Calculations on Al1 N1 (-2% (0001) biaxial strain) with GLLB-SC yield a m_h* (harmonic average over directions) of 0.840 m_e. Calculations on B1 Ga1 P2 in P3m1, trigonal with LDA (VWN) (remark: doubtful: the gap is so narrow that the bands may be inverted) yield a m_h* (harmonic average over directions) of 0.318 m_e. Calculations on wurtzite BN (at 7.5 GPa) with DFT (PBEsol) yield a m_h* (harmonic average over directions) of 0.690 m_e, a Voigt–Reuss–Hill shear modulus of 401.4 GPa, a VRH-averaged elastic modulus E of 909.4 GPa, an elastic stiffness constant C11 of 995.7 GPa and an elastic stiffness constant C12 of 159.9 GPa. As measured, BN (cubic, F-43m) at ambient pressure has a shear modulus of 405 GPa (polycrystal, 298 K). As measured, BN (hexagonal, P63/mmc) at ambient pressure has a Young's modulus of 35 GPa (ceramic, hot-pressed, perpendicular direction). Calculations on InGaBAs3 in Imm2 with r2SCAN meta-GGA (remark: doubtful: the gap is so narrow that the bands may be inverted) yield a m_h* (harmonic average over directions) of 0.094 m_e. With TASK, we obtain for cristobalite-type BPO4 in I-4 (+1% biaxial strain in the (001) plane) (remark: doubtful) a m_h* (harmonic average over directions) of 2.355 m_e. Calculations on NaCl-type CaSe (at 4 GPa) with DFT-LDA yield a m_h* (harmonic average over directions) of 0.341 m_e, a Voigt–Reuss–Hill shear modulus of 42.75 GPa, a VRH-averaged elastic modulus E of 107.4 GPa, an elastic stiffness constant C11 of 173.7 GPa and an elastic stiffness constant C12 of 23.15 GPa. Calculations on Hg1 S3 Zn2 in P3m1, trigonal with GLLB-SC yield a m_h* (harmonic average over directions) of 0.419 m_e. Calculations on HfNiSi in F-43m with DFT (PBEsol) yield a m_h* (harmonic average over directions) of 0.712 m_e, a Voigt–Reuss–Hill shear modulus of 95.00 GPa, a VRH-averaged elastic modulus E of 239.8 GPa, an elastic stiffness constant C11 of 295.4 GPa and an elastic stiffness constant C12 of 104.3 GPa. Calculations on Ge3 O8 Pb1 in Immm, orthorhombic with DFT (PBEsol) yield a m_h* (harmonic average over directions) of 1.380 m_e, a Voigt–Reuss–Hill shear modulus of 81.68 GPa, a VRH-averaged elastic modulus E of 214.6 GPa, a highest Gamma-point phonon wavenumber of the calculated cell of 786.8 cm^-1, an excess enthalpy over a mechanical mixture of P42/mnm PbO2 and P42/mnm GeO2 of 87.83 meV atom⁻¹ and a ν_H of 0.314. With rSCAN, we obtain for cubic Rb2S (+0.75% [001] uniaxial strain) (remark: doubtful) a m_h* (harmonic average over directions) of 2.755 m_e. With RPBE, we obtain for Al1 B1 P1 Sb1 in P3m1, trigonal a m_h* (harmonic average over directions) of 0.254 m_e. With DFT (PBEsol), we obtain for I1 Li1 Se3 in P63, hexagonal a m_h* (harmonic average over directions) of 1.582 m_e, a Voigt–Reuss–Hill shear modulus of 2.91 GPa, a VRH-averaged elastic modulus E of 7.53 GPa, an elastic stiffness constant C11 of 11.71 GPa and an elastic stiffness constant C12 of 6.32 GPa.